Calculated properties

crystal, space group, system, method, remark, surface energy per unit area [J/m2]
TiAuAl, F-43m, "(110) surface, 8.5 Å film", PET-OMAD-S (machine-learned potential), -, 1.86
Ni2AuSn2, P3m1, "(11-20) surface, 8.5 Å film", LDA, doubtful: it includes the strain energy of another functional's geometry, 1.45
MoZn3 (0001), "P63/mmc, no. 194", d_slab = 4.4 Å, HSE06, doubtful: it includes the strain energy of another functional's geometry, 1.67
tetragonal GeP (110), -, d_slab = 10.0 Å, PET-MAD-S 1.6 (machine-learned potential), -, 0.54
PdNiAu2Sn6 (010), "P21/c, no. 14", d_slab = 6.4 Å, HSE06, doubtful: it includes the strain energy of another functional's geometry, 0.56
Mg5Pt3 (101), "I4/mcm, no. 140", d_slab = 11.7 Å, rMS-RPBEl, doubtful: it includes the strain energy of another functional's geometry, 1.10
Cd2HgS2Se (100), "Cmc21, no. 36", d_slab = 18.9 Å, PBEsol, -, 0.37
CoPt2Cu (11-20), "R3m, no. 160", d_slab = 4.0 Å, HSE06, doubtful: it includes the strain energy of another functional's geometry, 1.79